Calculated properties

| formula | space group | system | theory | remark | surface energy [J/m2] |
|---|---|---|---|---|---|
| Cs2TeCl4Br2 | I4/mmm | (100) facet, 15.1 Å thick film | r2SCAN+D4 | - | 0.15 |
| Sc3AsS2 | P-3m1 | (10-10) facet, 6.4 Å thick film | hybrid DFT (HSE06) | doubtful: it includes the strain energy of another functional's geometry | 1.20 |